Computed values

formula, symmetry, system, functional, remark, result, lab value
C6Nb2SrTa, "Cm, No. 8", -, PET-MAD-S 1.6 (machine-learned potential), -, volume per atom 12.5 A^3/atom, -
Mo2Ta, "Cmcm, No. 63", "(001) surface plane, 6.7 Å film", MACE-MPA-0 (machine-learned potential), -, surface energy γ 2.89 J/m^2, -
Al4CuRh, "I422, No. 97", -, DFT (PBE), -, density of electronic states g(E) within roughly 0.2 eV on either side of the Fermi level 0.400 states/eV per atom, -
SnSi11, R3, "neutral Si vacancy (site 2 of 7), 24-atom cell, Si-rich", DFT (PBE), doubtful: it includes the strain energy of another functional's geometry, defect formation enthalpy ΔH_f 2.52 eV, -
CGeSi2, "R3m, No. 160", "(11-20) surface plane, 10.0 Å film", DFT (PBEsol), doubtful, density of electronic states g(E) within roughly 0.2 eV on either side of the Fermi level 0.337 states/eV per atom, -
ferroelectric LiNbO3, -, "(11-20) surface plane, 7.8 Å film", HSE06@PBE, -, electron affinity χ 3.44 eV, LiNbO3 (R3c): electron affinity = 1.5 eV
LiNa2Ni3O6, "P-1, No. 2", "(001) surface plane, 12.4 Å film", DFT (PBEsol), -, electron work function 3.49 eV, -
C49 Si2Ti, "Cmcm, No. 63", "(100) surface plane, 7.0 Å film", optB88-vdW, -, electron work function 4.40 eV, Si2Ti (Fddd): work function = 3.95 eV
O6PbSr2Ti, "P4mm, No. 99", -, DFT (PBE), -, elastic modulus C44 41.97 GPa; ω_max(Γ) of the simulation cell 723.7 cm⁻¹; Voigt-Reuss-Hill Poisson ratio ν_VRH 0.276; longitudinal wave speed c_L in a polycrystal 4.754 km s⁻¹; shear sound speed (polycrystalline) 2.644 km s⁻¹; θ_D^el 359.5 K, -
SnC, P63mc, "V substituting for Sn (site 2 of 2), under +0.8% of biaxial strain in the (0001) plane, 6.25% V", DFT (r2SCAN), -, total magnetization of the cell 1 Bohr magnetons; largest single-site spin moment (m_max) 0.831 Bohr magnetons, -
Ga2PSb, "P3m1, No. 156", "magnesium atom occupying a gallium lattice site (MgGa) (next to 3 P and 1 Sb), 1 in 18", DFT (r2SCAN), -, density of electronic states g(E) within roughly 0.4 eV on either side of the Fermi level 0.102 states/eV per atom, -
GeSb2Se2Te2, "R3m, No. 160", "sheet, 1 layer", hybrid DFT (HSE06), doubtful, electron affinity χ 4.96 eV, -
PtSn4, "Ccce, No. 68", -, PW91, -, density of electronic states g(E) within roughly 0.2 eV on either side of the Fermi level 0.307 states/eV per atom, -
Ge3N8Si3, "Cc, No. 9", "neutral silicon-on-germanium antisite defect (SiGe) (site 2 of 3), 28-atom cell, from the pure elements", optB88-vdW, doubtful: it includes the strain energy of another functional's geometry, defect formation enthalpy ΔH_f -2.54 eV, -
Fe2O3, "R-3c, No. 167", "(0001) surface plane, 4.4 Å film", DFT (PBEsol), doubtful, nearest-neighbor distance averaged over all atoms 1.787 angstrom; film thickness (nucleus to nucleus) 3.210 angstrom; shortest nearest-neighbor distance 1.764 angstrom, -
6R-Se2Ta, "R3m, No. 160", "sheet, 4 layers", DFT (r2SCAN), -, density of electronic states g(E) within roughly 0.2 eV on either side of the Fermi level 0.613 states/eV per atom, -